1. Mn3Fe6Pt2Pd in No. 25, Ir replacing Pt (Ir(Pt)) (next to 6 Fe, 6 Mn, 1 Pd and 1 Pt), 1 in 4: MGGAC average DOS within approximately ±0.4 eV of the Fermi level 0.632 states/eV per atom, spin polarization near the Fermi level -53.09 %, net magnetic moment of the simulation cell (spin only) 61.17 μ_B, largest local spin magnetic moment μ_spin 3.922 μ_B
2. A15 Cr3Pt, Sn replacing Pt (Sn(Pt)), 12.5% Sn: r2SCAN average DOS within approximately ±0.4 eV of the Fermi level 1.199 states/eV per atom
3. A15 Mo3Sn, Al replacing Sn (Al(Sn)), 1 in 8: LDA (VWN) average DOS within approximately ±0.4 eV of the Fermi level 0.576 states/eV per atom
4. In3AlAsSb3 in P3m1: PBEsol average DOS within approximately ±0.4 eV of the Fermi level 0.069 states/eV per atom